Formula & Symmetry & Case & Functional & Remark & Mean electron mass [m_e] \\
\hline
cubic ordered Sn$_{0.75}$Si$_{0.25}$C & P-43m, cubic & under biaxial strain of +1% in the (001) plane & MS2 & doubtful: the k-points may have missed a band edge, or a crossing of bands & 0.38 \\